Relaxed structures from a DFT study of these cases:
- tricarbonyl(2,3-dimethylbutadiene)ruthenium adsorbed on bare amorphous Al2O3
- the reaction Ru(dmbd)(CO)3 → RuC9H10O3* (in which its C bonds to the surface's O; Ru(dmbd)(CO)3 = tricarbonyl(2,3-dimethylbutadiene)ruthenium) on bare amorphous Al2O3
- the reaction Ru(dmbd)(CO)3 → Ru(dmbd)(CO)2* + CO (Ru(dmbd)(CO)3 = tricarbonyl(2,3-dimethylbutadiene)ruthenium) on bare amorphous Al2O3

They can include metastable forms and reference structures, such as a clean host or a free molecule. Learned potentials proposed many of the starting structures, and made any amorphous part.

A slab (Al36C9H16O60Ru), relaxed in r2SCAN+rVV10 with the first 52 atoms held:
122
Lattice="10.3634 0 0 -0.0736 10.699 0 0 0 32.5" pbc="T T F"
H 0.559 4.656 6
H 9.607 0.713 6.199
H 5.632 10.403 6.731
O 0.467 5.129 6.829
O 9.748 10.666 6.761
H 9.216 6.821 7.071
O 5.081 10.394 7.52
H 5.85 3.325 7.611
H 1.074 0.032 7.696
O 8.667 6.339 7.703
O 9.895 2.857 7.856
O 7.309 9.059 7.923
O 7.394 1.112 8.008
O 5.21 2.731 8.013
O 2.407 3.369 8.13
Al 9.449 4.684 8.081
Al 1.776 5.05 8.104
O 2.843 6.349 8.106
Al 8.641 10.293 8.097
O 1.708 0.529 8.281
Al 1.059 2.227 8.485
Al 5.694 1.061 8.626
O 7.882 4.029 8.639
O 9.609 8.793 8.656
Al 8.473 2.212 8.85
Al 5.698 9.097 8.78
Al 8.071 7.672 8.858
O 3.776 9.044 9.201
Al 3.864 3.176 9.336
O 0.419 4.942 9.326
O 9.387 0.712 9.424
Al 3.141 7.388 9.432
O 4.031 1.361 9.509
O 6.329 7.542 9.528
Al 2.936 10.63 9.5
O 5.972 10.427 9.972
Al 6.879 4.149 10.114
O 0.801 2.328 10.245
O 5.134 4.168 10.174
Al 10.305 8.272 10.16
O 1.593 7.613 10.329
O 9.011 7.104 10.36
O 7.605 2.534 10.503
O 2.728 4.054 10.619
Al 0.226 0.58 10.739
O 4.096 6.629 10.674
Al 0.954 4.024 10.781
O 1.936 10.629 10.955
O 7.274 5.504 11.122
Al 5.875 6.843 11.183
O 9.971 9.604 11.252
Al 4.009 4.947 11.604
Al 5.858 10.116 11.679
Al 8.944 6.03 11.761
Al 8.104 1.841 12.002
O 10.131 4.619 11.982
Al 1.874 7.181 12.057
O 9.78 1.361 12.172
O 6.249 8.402 12.163
O 7.267 0.352 12.407
O 0.147 7.322 12.486
O 2.473 5.618 12.618
O 5.215 5.932 12.642
O 4.383 10.544 12.598
O 4.552 3.456 12.726
Al 2.483 10.355 12.691
Al 10.1 8.974 12.898
O 2.584 8.503 12.984
O 2.266 1.423 13.324
O 7.552 2.697 13.509
O 8.521 5.872 13.474
O 0.778 10.225 13.554
Al 0.442 1.28 13.661
O 8.549 9.002 13.723
Al 3.448 2.586 13.825
Al 6.897 8.36 13.831
Al 5.893 3.242 13.9
Al 9.893 4.67 13.867
Al 7.896 10.618 14.01
O 0.042 2.946 14.177
Al 4.874 0.024 14.374
Al 2.39 5.358 14.38
Al 5.134 6.048 14.362
O 4.954 1.794 14.571
O 6.378 9.944 14.601
O 9.118 0.905 14.809
O 0.718 5.615 14.792
Al 2.729 8.332 14.814
Al 8.798 2.634 14.915
O 2.921 3.827 14.869
O 6.085 4.652 14.937
O 3.54 6.65 14.915
O 6.434 7.1 14.865
Al 7.75 5.784 15.12
O 3.573 9.805 15.11
O 8.719 4.287 15.36
O 1.25 8.117 15.673
Al 0.091 6.898 15.851
O 8.789 6.84 16.085
H 1.963 1.771 16.287
H 0.917 0.401 16.757
H 3.205 3.378 16.931
H 2.647 0.309 16.994
C 1.793 0.992 17.034
O 8.455 2.264 17.062
O 0.626 5.935 17.62
C 9.267 2.697 17.776
C 3.479 3.315 17.984
H 4.391 2.712 18.051
C 0.476 4.915 18.16
H 3.725 4.315 18.344
C 1.645 1.573 18.406
C 2.433 2.685 18.847
H 10.35 0.327 18.973
Ru 0.26 3.218 18.957
C 0.675 1.079 19.344
C 2.134 3.205 20.148
H 0.937 0.963 20.388
H 2.611 4.14 20.415
C 9.567 3.615 20.527
H 1.962 2.537 20.982
O 8.959 3.857 21.462

A slab (Al36C9H16O60Ru), relaxed in r2SCAN+rVV10 with the first 52 atoms held:
122
Lattice="10.3634 0 0 -0.0736 10.699 0 0 0 32.5" pbc="T T F"
H 0.559 4.656 6
H 9.607 0.713 6.198
H 5.632 10.403 6.731
O 0.467 5.129 6.828
O 9.748 10.666 6.761
H 9.216 6.821 7.071
O 5.081 10.394 7.52
H 5.85 3.325 7.611
H 1.074 0.032 7.696
O 8.667 6.339 7.703
O 9.895 2.857 7.856
O 7.309 9.059 7.923
O 7.394 1.112 8.008
O 5.21 2.731 8.013
O 2.407 3.369 8.13
Al 9.449 4.684 8.081
Al 1.776 5.05 8.104
O 2.843 6.349 8.106
Al 8.641 10.293 8.097
O 1.708 0.529 8.281
Al 1.059 2.227 8.485
Al 5.694 1.061 8.626
O 7.882 4.029 8.639
O 9.609 8.793 8.656
Al 8.473 2.212 8.85
Al 5.698 9.097 8.78
Al 8.071 7.672 8.858
O 3.776 9.044 9.201
Al 3.864 3.176 9.336
O 0.419 4.942 9.326
O 9.387 0.712 9.424
Al 3.141 7.388 9.432
O 4.031 1.361 9.509
O 6.329 7.542 9.528
Al 2.936 10.63 9.5
O 5.972 10.427 9.972
Al 6.879 4.149 10.114
O 0.801 2.328 10.245
O 5.134 4.168 10.174
Al 10.305 8.272 10.16
O 1.593 7.613 10.329
O 9.011 7.104 10.36
O 7.605 2.534 10.503
O 2.728 4.054 10.619
Al 0.226 0.58 10.739
O 4.096 6.629 10.674
Al 0.954 4.024 10.781
O 1.936 10.629 10.955
O 7.274 5.504 11.122
Al 5.875 6.843 11.183
O 9.971 9.604 11.252
Al 4.009 4.947 11.604
Al 5.898 10.108 11.674
Al 8.94 6.044 11.797
Al 8.107 1.83 11.991
O 10.154 4.639 12.011
Al 1.834 7.176 12.052
O 6.302 8.391 12.141
O 9.786 1.368 12.181
O 7.261 0.368 12.47
O 0.112 7.342 12.501
O 4.408 10.534 12.537
O 2.464 5.627 12.617
O 5.209 5.95 12.641
O 4.562 3.472 12.685
Al 2.53 10.356 12.693
O 2.552 8.511 12.938
Al 10.104 9.017 12.929
O 2.347 1.481 13.223
O 7.592 2.804 13.406
Al 0.596 1.374 13.534
O 8.511 5.85 13.537
O 0.776 10.309 13.556
Al 3.499 2.619 13.828
Al 5.921 3.248 13.811
Al 6.929 8.33 13.808
O 8.559 9.05 13.786
Al 9.907 4.699 13.912
Al 7.814 10.625 14.127
O 0.03 2.91 14.176
Al 4.875 0.041 14.311
Al 2.415 5.37 14.373
Al 5.129 6.062 14.356
O 5.014 1.8 14.497
O 6.299 9.855 14.587
Al 8.76 2.648 14.843
O 0.753 5.605 14.848
Al 2.731 8.379 14.753
O 2.974 3.856 14.864
O 6.058 4.626 14.881
O 3.547 6.696 14.896
O 6.466 7.078 14.856
O 3.452 9.931 14.943
O 8.727 0.98 15.139
Al 7.618 5.642 15.184
O 8.739 4.252 15.418
O 1.271 8.172 15.609
O 8.956 6.862 16.032
Al 0.393 6.824 16.105
O 7.413 5.881 17.164
H 1.347 4.828 17.31
H 2.272 6.371 17.308
C 8.499 6.478 17.27
C 1.419 5.832 17.735
H 10.113 3.992 18.186
C -0.049 8.516 18.639
O 0.187 9.637 18.64
Ru 9.9 6.648 18.742
C 9.884 4.489 19.122
C 1.518 5.859 19.215
H 2.959 7.441 19.3
H 9.055 4.045 19.661
H 3.56 5.879 19.844
C 0.57 5.072 19.913
C 2.688 6.541 19.855
C 8.55 6.984 19.991
O 7.711 7.167 20.752
H 2.495 6.824 20.887
C 0.563 4.954 21.408
H 1.203 4.118 21.708
H 9.921 4.74 21.768
H 0.927 5.85 21.908
